Calculations on a (010)-oriented Mg3SeTe2 surface (space group Cc) (t_film = 13.3 Å) with HSEsol yield a calculated band gap of 3.16 eV.
With PBEsol, we obtain for Sr4Sn2PO7 (space group Cm) (closely spaced dopants) an interaction energy of the pair (negative for attraction) of -3.597 eV.
Calculations on a neutral C-site vacancy (site 4 of 5) in Zr2Ta4C5Si (space group Pm) (24-atom supercell, referenced to the pure elements) with PET-OMAD-S (machine-learned potential) yield a defect formation energy of 1.59 eV.
With r2SCAN, we obtain for Sc3RuAg2 (space group P4/mmm) a lattice constant a of 3.277 Å, a lattice constant c of 10.42 Å, a density of 6.702 g/cm³, a mean distance to the nearest neighbour of 2.862 Å and a shortest distance between two atoms of 2.772 Å.
With PBEsol, we obtain for the (100) surface of Fe8Al2Si (space group C2/m) (10.0 Å film) a net moment of 1.47 μB per atom.
With LDA, we obtain for Hf2RuZn (space group P4/mmm) (remark: doubtful: it includes the strain energy of another functional's geometry) an energy of formation of -0.46 eV per atom.
With HSE06, we obtain for Sr2Zr3O8 (space group C2/m) a volume of 15.3 Å³ per atom.
Calculations on a (010) film of Ru2Si (about 8 Å thick, with W for the outermost Ru) with r2SCAN yield a work function of 4.72 eV.